Calculated properties

We ran PBEsol ΔSCF on r2SCAN+rVV10 geometries on a Mo atom (in Cl2MoO; bonded to O and 2 Cl, and to 2 Rh of the surface) of reacted MoOCl4 (split into Cl2MoO (on Rh) and 2 × Cl (on Rh)) on adsorbate-free Rh (111) facet (coverage 1.01 per nm²) (remark: not checked against measurements; other products may be lower; less sure for a transition metal in a compound) and found that its ΔBE(Mo 3d5/2) vs. Mo bonded to O and 4 Cl in MoOCl₄(g) (adsorbate-free surface work function added) is -5.08 eV.
When a Mo atom (bonded to 2 O and 2 Cl, and to Cu of the surface) of intact adsorbed MoO2Cl2 on adsorbate-free Cu (100) facet (coverage 0.99 per nm²) is calculated with RPBE ΔSCF on r2SCAN+rVV10 geometries (remark: not checked against measurements; at best metastable, as a reacted form is lower; less sure for a transition metal in a compound), the vacuum-referenced Mo 3d5/2 binding-energy shift (work function of the adsorbate-free surface added) vs. gas-phase MoO₂Cl₂ (Mo bonded to 2 O and 2 Cl) is -5.27 eV.
We ran HSE06 ΔSCF on r2SCAN+rVV10 geometries on a Mo atom (bonded to 6 F) of intact adsorbed MoF6 on fluorinated monoclinic HfO₂(1̄11) with a surface F density of 18.3 × 10¹⁴ cm⁻² (coverage 0.76 per nm²) (remark: not checked against measurements; the surface is metastable, as it has a lower form; a bond of the surface opens; less sure, as electrons probably drifted into a level that the hole pulls down; less sure for a transition metal in a compound) and found that its Mo 3d5/2 binding energy shift relative to Mo bonded to 6 F in gas-phase MoF₆ is -0.83 eV.